Calculated properties

ωB97M-V//PBE0-D3(BJ) predicts that the gas-phase reaction SiMe3(NEt2) + HF → SiMe2F(NEt2) + CH4 (remark: not checked against measurements; the barrier from the reactants' complex may be much higher) has a single-step enthalpy of the transition state relative to separated reactants at 298 K of 127.2 kJ mol⁻¹, a single-step activation free energy from separated reactants at 298 K and 1 bar of 175 kJ mol⁻¹, a single-step activation free energy from separated reactants at 500 K and 1 bar of 208 kJ mol⁻¹ and a single-step activation free energy from separated reactants at 700 K and 1 bar of 240 kJ mol⁻¹.

r2SCAN+rVV10 gives SiH3(NMe2) adsorbed on bare wurtzite ZnO(10-10) (molecular adsorption, coverage 0.75 nm⁻²) (remark: at best metastable, as a reacted form is lower in r2SCAN+rVV10) an E<sub>def</sub>,surf of 0.42 eV, an adsorbate distortion energy of 1.27 eV, an interaction energy of the strained adsorbate and surface in the distortion/interaction analysis of -3.21 eV and a non-local van der Waals contribution to the adsorption energy of -0.40 eV.